Computed values

Al<sub>2</sub>O<sub>3</sub> (amorphous, 7.2 surface OH per nm²), surface Al atom (bonded to 5 O, and to O of the adsorbate; 3.4 Å below the adsorbate-free surface's top heavy atom) beside reacted OH (turned into H2O (with H from the slab, on Al)), coverage 0.90 per nm² by r2SCAN+rVV10 (remark: one small patch, and a learned potential made the glass; the surface is metastable, as it has a lower form; other products may be lower) -> distance from Al to its nearest bonded O neighbour 1.78 Å, longest Al–O bond 1.96 Å, surface–adsorbate Al–O bond length 2.12 Å